Calculated properties

According to HSE, N on C's site near the interface of nitrided SiO2 on the polar faces of 4H-SiC (3.8 Å from interface 1 into the 4H-SiC, Si-face (0001) 4H-SiC in contact with nitrided SiO$_{2}$) (remark: one site in one model; one charge is only metastable; this method missed its lab check) has a position of the +1/0 charge transition level relative to the valence-band maximum of 4H-SiC of 3.39 eV and a position of the +1/-1 charge transition level relative to the valence-band maximum of 4H-SiC of 3.25 eV.